Computed values

According to r2SCAN+rVV10 with HSE06 band edges, a film of Sr(111) on β-gallia-structured Ga₂O₃(100) has an n-type SBH of -0.31 eV.
At the r2SCAN+rVV10 with HSE06 band edges level, a cubic CoSi₂(110)/orthorhombic Sr₂Si(100) Schottky contact (remark: this method failed a lab check: a barrier's change between two metals on one substrate) shows an n-type SBH of 0.60 eV and a p-type SBH of 0.19 eV.
According to r2SCAN with HSE06 band edges, TiSi/ZnS(110) (remark: this method failed a lab check: a barrier's change between two contacts on one III–V crystal; this method failed a lab check: a barrier's change between two nitrides or other such compounds on Si or Ge) has an n-type SBH of 1.36 eV and a p-type SBH of 2.00 eV.
According to r2SCAN with HSE06 band edges, TaB on GaP(001) (remark: this method failed its lab check) has an n-type SBH of 1.01 eV and a p-type SBH of 1.22 eV.